Simulation summary

MgZn7Se8 (F-43m), interstitial As, an ordered alloy by r2SCAN (remark: the guest may have taken a host atom's site) => QTAIM charge of the As atom with the defect in the +3 charge state 0.57 e